First-principles data

DFT (PBEsol) gives the (110) surface plane of LaScGa2 (Fm-3m) (slab thickness = 5.0 Å) a surface energy of 1.00 J/m2.
DFT (PBEsol) gives a neutral P_Ga center in In3GaP3Sb (Amm2) (simulation box of 32 atoms) a net spin moment of the cell of 0.100 μB and a largest spin moment on one atom of 0.014 μB.
DFT (PBEsol) predicts that the (010) surface of RbSbF3Br (P-1) (6.8 Å film) has an electron affinity of 2.16 eV.
r²SCAN+rVV10 gives nickel tetrafluoride (P-1) a largest spin moment on one atom of 1.750 μB.
DFT (r2SCAN) predicts that a Zr_Sc center in ScTaCr4 (F-43m) (sublattice concentration 1/4) has a lattice constant a of 6.969 Å, a mean distance from the doped site to its 16 nearest neighbours of 2.930 Å and a change in volume per atom of 0.413 %.
r²SCAN+rVV10 predicts that Al3PAs2 (C2) has a formation energy of -0.65 eV/atom.
hybrid DFT (HSE06) predicts that the (110) surface plane of WIr2Al (P4/mmm) (slab thickness = 10.0 Å) has a density of states within about 0.2 eV of the Fermi level of 0.474 states/eV per atom.
DFT (r2SCAN) predicts that a neutral Xe_i center in HfMoO4 (I4_1/amd) (simulation box of 24 atoms) (remark: doubtful) has a net spin moment of the cell of 4 μB and a largest spin moment on one atom of 1.132 μB.
PET-OMAD-S (machine-learned potential) gives Ta4MoC4 (I4/m) a volume of 11.7 Å³/atom.
DFT (LDA) gives an Y_Hf center in dihafnium silicide (I4/mcm) (sublattice concentration 1/16) a density of states within about 0.4 eV of the Fermi level of 0.569 states/eV per atom.
PET-MAD-S 1.6 (machine-learned potential) predicts that a neutral Pd_i center in LaY3Pd12 (P4/mmm) (32-atom host supercell, chemical potentials taken from the elemental phases) has a formation energy of 1.89 eV.
DFT (r2SCAN) gives a neutral Vac_In center (next to 12 Cu) in NiCu5In2 (P4/mmm) (simulation box of 32 atoms) a density of states within about 0.4 eV of the Fermi level of 0.384 states/eV per atom.
optB88-vdW gives TiClI2 (Cmcm) (remark: doubtful: the moment doesn't fit the electron count, so bands are partly filled on this k-mesh) a largest spin moment on one atom of 0.401 μB.
PET-OMat-S+D3(BJ) (machine-learned potential) predicts that CaHfIrGa (F-43m) has a bulk modulus of 130 GPa.
r²SCAN+D3(BJ)-ATM predicts that a Nb_Ru center in modified-fluorite ruthenium dioxide (sublattice concentration 1/8) has a density of states within about 0.4 eV of the Fermi level of 0.553 states/eV per atom.
r²SCAN+SOC gives HfZr4Ti2N7 (R3m) (remark: doubtful: it includes the strain energy of another functional's geometry) a formation energy of -1.90 eV/atom.